At the a mean-field microkinetic model on optB88-vdW//rev-vdW-DF2 (worse than guessing on published processes) level, thermal ALD of TiSi2 on Si-terminated C54-TiSi2(111) from TiCpCl3, then SiH3CH3 (doses: 10 Pa for 2 s then 100 Pa for 10 s, with 5 s purges) (remark: this model missed its lab check; the model has no sink for the precursor's carbon, so any that stays limits growth; saturation is unsure, as dense layers rebuild the surface; no growth of TiSi2, with solid C favoured; that may be false, as this functional puts deposition too far uphill) shows a net per-cycle Si growth at 300 °C of 0.00 atoms/nm² and a net per-cycle Ti growth at 300 °C of 0.00 atoms/nm².

At the a mean-field microkinetic model on optB88-vdW//rev-vdW-DF2 (worse than guessing on published processes) level, thermal atomic layer deposition of WSi₂ from W(CH₃)₆ followed by Si₂H₆ on the Si-terminated (112) surface of tetragonal WSi₂ (doses: 10 Pa for 2 s then 100 Pa for 10 s, with 5 s purges) (remark: this model missed its lab check; growth from the precursor alone may be false; the model has no sink for the precursor's carbon, so any that stays limits growth; saturation is unsure, as dense layers rebuild the surface; no growth of WSi2; that may be false, as this functional puts deposition too far uphill; not yet steady) shows a net per-cycle Si growth at 100 °C of 0.0066 atoms/nm² and a net per-cycle W growth at 100 °C of 0.00 atoms/nm².